Simulation summary

With DFT-PBEsol, we obtain for MgCN2 [R-3m] (-1% biaxial strain in the (0001) plane) an average volume per atom of 11 Å³/atom. Calculations on Ca3Y2LuRh6 [No. 65] with DFT-HSE06 yield an average volume per atom of 20 Å³/atom. Calculations on InAlN2 [No. 31] (+1.6% [010] uniaxial strain) with DFT-r2SCAN yield an average volume per atom of 13 Å³/atom. Calculations on AlBiSe3 [No. 12] with rVV10 yield an average volume per atom of 30 Å³/atom.